First-principles data

| Crystal | Symmetry | Method | Remark | Highest zone-center phonon frequency [cm-1] |
|---|---|---|---|---|
| lanthanum sodium titanium oxide LaNaTi₂O₆ | P4/mmm, No. 123 | MACE-MPA-0 (machine-learned potential) | without LO-TO splitting | 781 |
| lithium nitride Li₃N | P6/mmm, No. 191 | r2SCAN meta-GGA | without LO-TO splitting | 681 |